Computed values

Q: What does PBEsol on r2SCAN geometries give for the recoil ejection of Cl from the surface of Si(100)-(2×1), with one H on each dimer atom, then modified (added HCl: 1.7 per nm²) (kick along the outward normal to the Cl atom, which has 1 Cl-Si bond to the surface and is outermost, 1.18 nm² cell at 0 K) (remark: the same calculation in r2SCAN missed its lab check on differences between elements' cohesive energies)?
A: The single-point removal energy of neutral Cl with no geometry optimization is 4.37 eV.

Task: estimate the scalar-relativistic ωB97M-V result for an isolated neutral H–Ge atom pair (lowest-energy state found, with respect to the isolated atoms) (remark: not checked against measurements).
Answer: energy relative to the separated atoms at R = 1.2 Å -1.049 eV and energy relative to the separated atoms at R = 1.3 Å -2.063 eV

Task: estimate the RPBE ΔSCF on r2SCAN+rVV10 geometries result for an N atom (bonded to 2 C and Si, and to Ru of the surface) of intact adsorbed trimethyl(pyrrolidino)silane on bare (0001)-oriented ruthenium surface (adsorbed at a surface density of 0.99 × 10¹⁴ per cm²) (remark: not checked against measurements).
Answer: core-level N 1s binding-energy shift (relative to N bonded to 2 C and Si in gaseous SiMe3(NC4H8), after adding the adsorbate-free surface's work function) 0.63 eV

Q: What does optB88-vdW//rev-vdW-DF2 give for atomic F adsorbed on Si-terminated C54-TiSi2(111) (remark: the same calculation in rev-vdW-DF2 missed its lab check on binding energies)?
A: The adsorption free energy in the harmonic approximation at 200 °C and 10 Pa is -4.01 eV, the adsorption free energy in the harmonic approximation at 300 °C and 10 Pa is -3.81 eV and the adsorption free energy in the harmonic approximation at 400 °C and 10 Pa is -3.61 eV.

Task: estimate the LAK with a full core hole on r2SCAN geometries result for an O atom (of a hydroxyl; neighbours Zn at 2.02 Å (which has 5 O), Zn at 2.03 Å (4 O), In at 2.45 Å (6 O); H at 0.973 Å; 0.97 Å from the defect) at interstitial H (charge +1; as a hydroxyl; nearest metals Zn at 2.4 Å, In at 2.5 Å, Zn at 2.5 Å, In at 2.6 Å and In at 2.6 Å) in amorphous InGaZnO_x (In/Ga/Zn molar ratio 4/2/3) (spectral broadening 1 eV, measured ZnO peak used as the energy calibration standard) (remark: not checked against measurements; a learned potential made the glass).
Answer: absolute height of the 1st of 3 peaks in the oxygen K-edge absorption spectrum 1.20 Mb, absolute height of the 2nd of 3 peaks in the oxygen K-edge absorption spectrum 1.34 Mb and O K-edge XANES peak cross-section (peak 3 of 3) 0.43 Mb

Task: estimate the B2GP-PLYP-D3(BJ)//ωB97X-D3(BJ) result for gas-phase dissociative attachment (e + IrCl(CO)2 → CO + IrCl(CO)⁻) (remark: not checked against measurements).
Answer: thermochemical threshold Eth(0 K) -0.65 eV

Task: estimate the LAK on r2SCAN geometries result for a Ga atom (bonded to 4 O; 2.43 Å from the defect) at interstitial H (charge +1; as a hydroxyl; nearest metals Ga at 2.4 Å, Ga at 2.6 Å, Zn at 2.6 Å, Zn at 2.6 Å and Zn at 2.6 Å) in amorphous ternary oxide containing gallium and zinc in a mole ratio of 1 to 1 (remark: such values missed their lab check; a learned potential made the glass; includes a lasting rearrangement of the glass).
Answer: ⁷¹Ga NMR quadrupolar coupling parameter C_Q -14.5 MHz

Task: estimate the transition-state theory on r2SCAN+rVV10 result for MoO2Cl2 adsorbed on a full inhibitor layer of pivalic acid (bound by tBuCOOH + OH* → C5H9O2* + H2O; 2.8 per nm²), less one molecule per cell, on a-SiO2 with a surface OH coverage of 4.1 per nm² (at a gas pressure of 10 Pa, in a 1.45 nm² simulation cell) (remark: not checked against measurements; one patch of a glass that a learned potential made; the slab has a lower form; with estimated vibrations).
Answer: log10 of the equilibrium fractional coverage by the intact molecule at 400 °C, ignoring reactions -9.1

Task: estimate the rev-vdW-DF2 result for the reaction TiHCpCl2* → TiCpCl2* + H* on Al-terminated γ-TiAl(110) (remark: this method puts whole depositions too far uphill).
Answer: surface reaction energy ΔE, each adsorbate in its own cell -0.26 eV

Q: What does r2SCAN+rVV10 give for a free-standing (11-20) film of 8 cation layers cut from hexagonal (P-3m1) La2O3 (indices defined for lattice constants 3.9, 3.9, 6.1 Å, nothing adsorbed) (remark: the same calculation in HSE06 missed its lab check; the k-mesh can miss a band edge)?
A: The mean bulk-based ionization potential (IP) of the top and bottom surfaces is 4.38 eV.

Q: What does r2SCAN+rVV10 give for the reaction HfCp(NMe2)3 → C11H22HfN3* + H* (by C-H scission; HfCp(NMe2)3 = (cyclopentadienyl)tris(dimethylamido)hafnium) at a full inhibitor layer of HCOOH (bound by HCOOH → CHO2* + ½ H2; 6.7 per nm²) on Cu (111), bare (A = 1.48 nm² per cell) (remark: not checked against measurements; an unconfirmed saddle; the inhibitors move aside, over an unknown barrier)?
A: The ΔE‡ relative to the separated reactants is -0.26 eV, the activation barrier relative to the adsorbed state is 0.68 eV and the transition-state energy difference between the inhibited and uninhibited surfaces (inhibited − uninhibited, each at its best site) is 0.38 eV.

Q: What does ωB97M-V/SMD//B3LYP-D4 give for the wet-etch step in which aqueous HF and H3O⁺ together break the Si-O bond of SiH2(OSiH3)-OSiH3 (a cluster representing HSQ) (3 extra explicit H2O, [preassociated etchant] = 1 M, associative mechanism) (remark: this method missed its lab check)?
A: The ΔG(separated reactants → reactant complex) at 25 °C is 39.1 kJ mol⁻¹, the Gibbs activation energy ΔG‡ of TS1 measured from the separate reactants (2 H transfers with formation of the Si-F bond, 25 °C) is 65.6 kJ mol⁻¹, the G(first intermediate, adduct) − G(separated reactants) at 25 °C is 58.3 kJ mol⁻¹, the ΔG(separated reactants → adduct Int2) at 25 °C is 35.5 kJ mol⁻¹, the ΔG of TS3 vs. separated reactants (Si-O bond breaking, 3 H transfers, 25 °C) is 63.2 kJ mol⁻¹ and the relative free energy of the product complex (PC) at 25 °C, with the sum of the isolated reactants set to zero is 20.9 kJ mol⁻¹.

Q: What does DFT-r2SCAN give for an O atom (neighbours Ga at 1.87 Å (which has 3 O), Zn at 1.97 Å (4 O), In at 2.16 Å (5 O), Zn at 2.32 Å (5 O); 3.04 Å from the defect) at an O vacancy (charge +1; the missing O was bonded to 2 Ga and 1 Zn; nearest metals Ga at 1.6 Å, Ga at 2.0 Å, Zn at 2.3 Å, Zn at 3.5 Å and Ga at 3.6 Å) in amorphous InGaZnO_x (In/Ga/Zn molar ratio 1/1/2) (remark: a learned potential made the glass; this form is never the stable one in HSE06)?
A: The s-channel spin population in the atom's projector augmented-wave sphere is 0.005 electrons and the p spin population ρp inside the atom's PAW sphere is 0.066 electrons.

Task: estimate the PBE0-D3(BJ)//ωB97X-D3(BJ) result for gas-phase ligand exchange between MoOF4 and SiH(CH3)3 to form MoH(O)F3 and SiF(CH3)3 (remark: not checked against measurements; part of the path wasn't followed, so the barrier may be higher).
Answer: ΔH‡(298 K) relative to separated reactants on the singlet surface 56.3 kJ mol⁻¹

Task: estimate the DFT-r2SCAN result for the complex formed by substitutional fluorine on the oxygen site and substitutional silicon on the zirconium site (FO–SiZr) in monoclinic ZrO2 (P21/c, monoclinic) (charge -1, at a 4-fold site of O, C1 symmetry, atom: the defect's F, with 3 Zr, 3 O and 1 Si as neighbours).
Answer: highest local vibrational mode (LVM) frequency with only this atom allowed to move 376 cm^-1, single-atom vibrational frequency along the axis of intermediate stiffness with all other atoms frozen 351 cm^-1 and ν̃_E (softest axis, all other atoms fixed) 311 cm^-1

Q: What does rev-vdW-DF2 give for an ordered monolayer of the thiol C8H18S (R-SH → RS* + H*, R = octyl, H* on a surface anion) on bare (0001) surface of α-Al2O3 (5.11 molecules/nm², 1 per cell) (remark: this kind of calculation missed its lab check; such tilts were far too large)?
A: The chain tilt angle from the surface normal is 30 degrees.